| compound | space group | theory | CBM effective mass [m0] |
|---|---|---|---|
| CaFr2Cl4 | I4/mmm, No. 139 | LDA+SOC | 0.36 |
| Cd2PdRb2Cl8 | C2/m, No. 12 | WC | 2.74 |